Computed values

[DFT (r2SCAN)] Ca3LaGaSb4 [Immm, No. 71]: V/N = 32.0 Å^3/atom
[DFT (r2SCAN)] CaZnUO5 [P2_1/c, No. 14]: ρ_calc = 6.39 g/cm3, formation energy ΔEcp relative to the most competing phases = 135 meV/atom, crystal binding energy relative to isolated atoms = 5.79 eV per atom
[r²SCAN+U] Zn2Ni2O5 [Cm, No. 8]: formation energy ΔEcp relative to the most competing phases = 56 meV/atom, D(EF) = 0.11 per eV per atom
[DFT (r2SCAN)] RbCaS [P4/nmm]: ρ_calc = 1.60 g/cm3, formation energy ΔEcp relative to the most competing phases = 278 meV/atom, crystal binding energy relative to isolated atoms = 3.29 eV per atom, D(EF) = 0.45 per eV per atom
[a test of r²SCAN+rVV10's magnetic order (no splitting calculated)] KCu2F6 [Ima2, No. 46] (remark: not an altermagnet): HSE06-calculated average altermagnetic (AM) splitting of opposite-spin bands = 0.000 eV
[DFT (r2SCAN)] Ba4SnC3 [C2/m]: ρ_calc = 4.36 g/cm3, formation energy ΔEcp relative to the most competing phases = 50 meV/atom, crystal binding energy relative to isolated atoms = 4.60 eV per atom
[r²SCAN+DMFT at 600 K with a fixed double counting, paramagnetic] Ta4Nb2Mn7 [R-3m], double counting: fixed, bands: r2scan, kelvin: 600: paramagnetic DMFT band gap = 0.0 eV, largest dynamically screened local magnetic moment along a single axis in the paramagnetic phase (DMFT) = 0.70 μ_B
[DFT (r2SCAN)] Fe3IrCd [Pmma]: formation enthalpy = -0.05 eV per atom